Calculated properties

We ran HSE on MgHf4InC2 [P-6m2, No. 187] (remark: doubtful: it includes the strain energy of another functional's geometry) and found that its formation energy is -0.68 eV/atom.
We ran r2SCAN+SOC on CaLaRu2Sn2 [P4mm, No. 99] and found that its formation energy is -0.53 eV/atom.